{"formula": "Ga2InAuBa", "sg": "Imm2, No. 44", "xc": "LAK", "remark": "doubtful: it includes the strain energy of another functional's geometry", "formation energy [eV per atom]": -0.52}
{"formula": "MoZr5N6", "sg": "P-6m2, No. 187", "xc": "HSE", "remark": "doubtful: it includes the strain energy of another functional's geometry", "formation energy [eV per atom]": -1.46}
{"formula": "InAu2Ca", "sg": "P4/mmm, No. 123", "xc": "GGA-PBEsol", "formation energy [eV per atom]": -0.52}
{"formula": "Y8Si5C", "sg": "I-4, No. 82", "xc": "r²SCAN", "formation energy [eV per atom]": -0.72}
{"formula": "In3Ag3TeSe5", "sg": "Cm, No. 8", "xc": "optB88-vdW", "remark": "doubtful: it includes the strain energy of another functional's geometry", "formation energy [eV per atom]": -0.29}
{"formula": "Zr4Se3S5", "sg": "Cm", "xc": "LDA", "remark": "doubtful: it includes the strain energy of another functional's geometry", "formation energy [eV per atom]": -1.60}
{"formula": "VCuSe2", "sg": "P63mc", "xc": "GGA-PBEsol", "formation energy [eV per atom]": -0.48}
{"formula": "Cs3Fr2HBr4", "sg": "Cm, No. 8", "xc": "PET-MAD-S 1.6 (machine-learned potential)", "formation energy [eV per atom]": -1.68}
{"formula": "plumbic oxide (PbO2)", "sg": "Pnma, No. 62", "observed": "PbO2 (P42/mnm): formation enthalpy -65 kcal/mol (291 K)", "xc": "HSE", "formation energy [eV per atom]": -0.66}
{"formula": "Ru3WTa4", "sg": "P4/mmm, No. 123", "xc": "AM05", "formation energy [eV per atom]": -0.26}
{"formula": "RhAgCdH6", "sg": "F-43m, No. 216", "xc": "PBEsol+SOC", "remark": "doubtful: it includes the strain energy of another functional's geometry", "formation energy [eV per atom]": 0.03}
{"formula": "SnScAg2", "sg": "P4/mmm, No. 123", "xc": "HSE", "remark": "doubtful: it includes the strain energy of another functional's geometry", "formation energy [eV per atom]": -0.30}
{"formula": "Rb2H2S", "sg": "C2/c, No. 15", "xc": "r2SCAN+D3(BJ)", "remark": "doubtful: it includes the strain energy of another functional's geometry", "formation energy [eV per atom]": -0.80}
{"formula": "ordered BeSn0.5Si0.5P2", "sg": "I-4, No. 82", "xc": "LDA", "remark": "doubtful: it includes the strain energy of another functional's geometry", "formation energy [eV per atom]": -0.30}
{"formula": "Ga7P2Bi4Sb", "sg": "R3m, No. 160", "xc": "MACE-MPA-0 (machine-learned potential)", "formation energy [eV per atom]": -0.07}
{"formula": "Li2ZnSiSe4", "sg": "I-4", "xc": "r²SCAN", "formation energy [eV per atom]": -0.99}
{"formula": "LaYPtPd", "sg": "F-43m", "xc": "rVV10", "formation energy [eV per atom]": -0.99}
{"formula": "GeAs2S2Te2", "sg": "R3m", "xc": "LDA", "formation energy [eV per atom]": -0.11}
{"formula": "ordered Ba1.5Sr0.5CdS3", "sg": "Cm, No. 8", "xc": "GGA-PBEsol", "formation energy [eV per atom]": -1.59}
{"formula": "Al2Cu4HfCa", "sg": "P-6m2, No. 187", "xc": "r²SCAN", "formation energy [eV per atom]": -0.28}
{"formula": "ZnHg2Mg3Te6", "sg": "P3m1, No. 156", "xc": "PET-MAD-S 1.6 (machine-learned potential)", "formation energy [eV per atom]": -0.70}
{"formula": "Ga2Zn2Ca2Sr", "sg": "R-3m, No. 166", "xc": "optB88-vdW", "remark": "doubtful: it includes the strain energy of another functional's geometry", "formation energy [eV per atom]": -0.42}
{"formula": "MgRb2SiTe4", "sg": "I-42m, No. 121", "xc": "r²SCAN", "formation energy [eV per atom]": -0.89}
{"formula": "LiInO2", "sg": "I-42d", "xc": "r2SCAN+D3(BJ)", "formation energy [eV per atom]": -1.89}